crystal; symmetry; system; method; remark; result
Al3Ni4Ta; R-3m; -; r2SCAN; -; Re εr at 633 nm wavelength 0.55
Sn2AuBa; Cmcm; 197Au Mössbauer spectrum; r2SCAN; -; "QS(Au) -0.92 mm/s; principal EFG component Vzz at the Au site -7.85 ×10²¹ V/m²; electric field gradient asymmetry η at the gold nucleus 0.81"
Ba3Np2O4N3; P-1; 237Np Mössbauer spectrum; r2SCAN; -; average isomer shift relative to NpAl2 -42 mm/s
TiGa3 on In2AsP(110); -; -; r2SCAN with HSE06 band edges; this method failed its lab check; n-type SBH -0.10 eV
KRb2F6; Amm2; -; r2SCAN; -; volume per atom 19.8 Å^3/atom
EuSi2; P6/mmm; -; r2SCAN+U; -; ΘCW -68 K
Al2Pt9Co; P4/mmm; -; r2SCAN+SOC; -; "magnetocrystalline anisotropy constant 0.62 MJ/m³; magnetocrystalline anisotropy energy 0.68 meV per magnetic atom; anisotropy field 6.8 T; magnetic hardness parameter 3.85; upper bound on (BH)_max 10 kJ/m³"
NiFe2B; I-4; -; r2SCAN+SOC; -; "magnetocrystalline anisotropy constant -0.16 MJ/m³; magnetocrystalline anisotropy energy -0.013 meV per magnetic atom"
ScRhIr2B; P4/mmm; 193Ir Mössbauer spectrum; r2SCAN; -; "QS(Ir) -2.42 mm/s; principal EFG component Vzz at the Ir site -15.4 ×10²¹ V/m²; electric field gradient asymmetry η at the iridium nucleus 0.30"
β-zirconium nitride bromide; -; gadolinium substitutional on zirconium (GdZr); r2SCAN+rVV10 with HSE06 band edges; 4f levels left out; acceptor ionization energy (-1/0) 0.12 eV
Mg6Pd2Pt; P-3m1; -; r2SCAN; -; "principal EFG component Vzz at the Pt site 1.95 ×10²¹ V/m²; electric field gradient asymmetry η at the platinum nucleus 0.00"
TaAuZn2; P4mm; 197Au Mössbauer spectrum; r2SCAN; -; "QS(Au) -0.65 mm/s; principal EFG component Vzz at the Au site -6.08 ×10²¹ V/m²; electric field gradient asymmetry η at the gold nucleus 0.00"